First-principles data

CaLa2Se3 (space group P-3m1); SevenNet-0 (machine-learned potential); Voigt–Reuss–Hill shear modulus: 20.59 GPa; E_VRH: 55.29 GPa; c11: 84.59 GPa; c12: 38.35 GPa; c13: 52.24 GPa; c33: 73.54 GPa